First-principles data

At the r²SCAN+rVV10 level, monoclinic K₂MnP₂S₆ (P2₁/c) shows a me* of 7.10 m0. According to r²SCAN, Mo₂AlC MAX phase (remark: metallic, and in good metals electrons carry most of the heat) has a κel at room temperature from the Wiedemann–Franz relation of 46 W/(m·K), a Pugh ratio (K/G) of 1.61, a vl of 7.25 km/s, a shear wave velocity of 4.22 km/s, a mean sound speed of 4.68 km/s, a T_Debye of 590 K and a lower limit of lattice thermal conductivity of 1.6 W/(m·K).